Calculated properties

## CsAgP2S6 in C2
r2SCAN+rVV10 results
volume: 25.3 Å³ per atom

## Mn₂FeBe₃ in R3̄m
DFT-PBE results
volume: 9.5 Å³ per atom